Calculated properties

Within ωB97M-V//ωB97X-D3(BJ), the gas-phase dissociative electron attachment e⁻ + AsCl2(NHtBu) → AsCl(NHtBu) + Cl⁻ (remark: not checked against measurements) is found to have a thermochemical threshold Eth(0 K) of -0.25 eV. Within B2GP-PLYP-D3(BJ)//ωB97X-D3(BJ), the gas-phase dissociative electron attachment e⁻ + RuCpCl(CO) → RuCl(CO) + Cp⁻ (remark: not checked against measurements; a ground state's spin is unsure) is found to have a thermochemical threshold Eth(0 K) of 2.61 eV. Within r²SCAN-D4//ωB97X-D3(BJ), the gas-phase ion-pair dissociation e⁻ + FeF2(CO)4 → FeF(CO)4⁺ + F⁻ + e⁻ (remark: not checked against measurements; a ground state's spin is unsure) is found to have a thermochemical threshold Eth(0 K) of 9.02 eV. the dissociative attachment process e + RuO2I2 → O + RuOI2⁻ in the gas phase was studied in ωB97M-V//ωB97X-D3(BJ) (remark: not checked against measurements; unsure, as CCSD(T) disagrees), where its thermochemical threshold Eth(0 K) equals 0.50 eV. Within r²SCAN-D4//ωB97X-D3(BJ), dissociative electron ionisation of an isolated CHF2CF2CHF2 molecule giving neutral CHF2CFCHF2, F⁺ and 2 outgoing electrons (parent molecule: 1,1,2,2,3,3-hexafluoropropane) is found to have a thermochemical threshold Eth(0 K) of 22.38 eV. the gas-phase dissociative ionization e⁻ + Ga(MeCp)Me2 → Ga(MeCp)Me + CH3⁺ + 2 e⁻ was studied in ωB97M-V//ωB97X-D3(BJ) (remark: not checked against measurements), where its thermochemical threshold Eth(0 K) equals 12.85 eV. Within B2GP-PLYP-D3(BJ)//ωB97X-D3(BJ), the gas-phase ion-pair formation e⁻ + AlH3(OMe2) → AlH3⁻ + Me2O⁺ + e⁻ (remark: not checked against measurements) is found to have a thermochemical threshold Eth(0 K) of 10.52 eV. Within ωB97M-V//ωB97X-D3(BJ), the dissociative attachment process e + TiFCl3 → Cl + TiFCl2⁻ in the gas phase (remark: not checked against measurements; unsure, as CCSD(T) disagrees) is found to have a thermochemical threshold Eth(0 K) of 1.83 eV.